First-principles data

compound; space group; system; method; remark; result
an adlayer of atomic C on Rh(111); -; 1.01 nm² cell; rev-vdW-DF2; the surface itself rearranges; "work function at a coverage of 12.9 per nm² 6.05 eV; mean Bader charge per adsorbate at 12.9 per nm² -0.24 e"
Ir grown pseudomorphically on W(110); -; 3 atomic layers thick; r²SCAN+rVV10; -; "work function Φ 5.47 eV; shortest distance between the first layer and substrate W atoms 2.68 Å; Bader charge q per atom, first atomic layer -0.40 e; magnitude of the topmost atomic layer's Hirshfeld magnetic moment per atom (spin only) 0.39 μB; ε_d − E_F (top layer) -2.02 eV"
N(CH3)2 adsorbed on Hf/N-terminated HfN(100); -; simulation cell of 1.03 nm² in the surface plane; rev-vdW-DF2; "a forced packing, past saturation; the program warned about an electronic state"; "work function at a coverage of 6.8 per nm² 2.98 eV; mean Bader charge per adsorbate at 6.8 per nm² -0.59 e; work function at a coverage of 7.8 per nm² 2.86 eV; mean Bader charge per adsorbate at 7.8 per nm² -0.59 e"
adlayer of CH3CH(CH2)CH3 on the Al-terminated (110) surface of Al3Ti; -; simulation cell of 1.4 nm² in the surface plane; rev-vdW-DF2; -; "work function at a coverage of 4.3 per nm² 4.38 eV; mean Bader charge per adsorbate at 4.3 per nm² -0.68 e; work function at a coverage of 5.0 per nm² 4.17 eV; work function at a coverage of 5.7 per nm² 4.03 eV"
Nb grown pseudomorphically on Rh(110); -; 2 atomic layers thick; r²SCAN+rVV10; the slab's magnetism may be an artefact; "work function Φ 3.86 eV; shortest distance between the first layer and substrate Rh atoms 2.70 Å; Bader charge q per atom, first atomic layer 0.67 e; magnitude of the topmost atomic layer's Hirshfeld magnetic moment per atom (spin only) 0.09 μB; ε_d − E_F (top layer) 0.79 eV"
titanium nitride (TiN); No. 225; unsupported nanowire of diameter 0.48 nm with its axis along [100], made, Ti4N4 per period, 8 atoms in total; PBEsol on rescaled r²SCAN geometries; this method missed its lab check on elements' work functions; work function 2.73 eV
Cp-covered Mo(111); -; simulation cell of 1.55 nm² in the surface plane; rev-vdW-DF2; -; "work function at a coverage of 0.6 per nm² 4.07 eV; mean Bader charge per adsorbate at 0.6 per nm² -0.46 e; work function at a coverage of 1.3 per nm² 3.88 eV; mean Bader charge per adsorbate at 1.3 per nm² -0.67 e; work function at a coverage of 1.9 per nm² 3.73 eV; mean Bader charge per adsorbate at 1.9 per nm² -0.75 e"
pseudomorphic Nb on Mo(110); -; 3 monolayers; r²SCAN+rVV10; -; "work function Φ 4.83 eV; shortest distance between the first layer and substrate Mo atoms 2.80 Å; Bader charge q per atom, first atomic layer 0.19 e; magnitude of the topmost atomic layer's Hirshfeld magnetic moment per atom (spin only) 0.00 μB; ε_d − E_F (top layer) 1.01 eV"
titanium adatom layer on the Ti5Si3(0001) surface exposing both silicon and titanium; -; simulation cell of 1.44 nm² in the surface plane; rev-vdW-DF2; lies above a mixture of thinner and denser layers in rev-vdW-DF2; "work function at a coverage of 6.9 per nm² 3.69 eV; work function at a coverage of 8.3 per nm² 3.70 eV; work function at a coverage of 9.7 per nm² 3.91 eV; work function at a coverage of 11.1 per nm² 3.85 eV"
Mo3Si; Pm-3n; free-standing 0.67 nm thick (100) film, 5 atomic layers, both faces Mo/Si-terminated; PBEsol on rescaled r²SCAN geometries; this method missed its lab check on elements' work functions; work function 4.69 eV
CoAl intermetallic; No. 221; unsupported nanowire of diameter 0.42 nm with its axis along [111], made, Al3Co3 per period, 6 atoms in total; r²SCAN on rescaled PBEsol geometries; this method missed its lab check on elements' work functions; work function 4.32 eV
an adlayer of OH on Si/Ti-terminated C54-TiSi2(131) (axes a < b < c); -; 1.11 nm² cell; rev-vdW-DF2; -; "work function at a coverage of 8.1 per nm² 3.90 eV; mean Bader charge per adsorbate at 8.1 per nm² -0.73 e; work function at a coverage of 10.9 per nm² 3.80 eV; mean Bader charge per adsorbate at 10.9 per nm² -0.75 e"
TiSi; Pnma; free-standing 0.48 nm diameter [001] nanowire, 6 atoms per repeat, as Ti3Si3; DFT-r2SCAN; "this method missed its lab check on elements' work functions; partly reconstructed from the ideal cut; magnetic here, unlike the bulk, perhaps spuriously"; work function 3.73 eV
Ag grown pseudomorphically on Ti(0001); -; coverage of 1 monolayer; r²SCAN+rVV10; the slab's magnetism may be an artefact; "work function Φ 3.73 eV; shortest distance between the first layer and substrate Ti atoms 2.84 Å; magnitude of the topmost atomic layer's Hirshfeld magnetic moment per atom (spin only) 0.00 μB; ε_d − E_F (top layer) -4.81 eV"
copper (111) surface, bare before adsorption, with 4.6 × 10¹⁴ F atoms/cm² adsorbed; -; lateral cell area of 0.66 nm²; r²SCAN+rVV10; this method missed its lab check on level shifts; "work function Φ 5.66 eV; work-function difference, modified minus unmodified surface 0.71 eV"
OH/MoSi2(110) adlayer (tetragonal, Mo/Si-terminated substrate); -; simulation cell of 1.25 nm² in the surface plane; rev-vdW-DF2; at best metastable in rev-vdW-DF2; "work function at a coverage of 13.6 per nm² 5.17 eV; mean Bader charge per adsorbate at 13.6 per nm² -0.70 e; work function at a coverage of 16.8 per nm² 5.55 eV; mean Bader charge per adsorbate at 16.8 per nm² -0.66 e"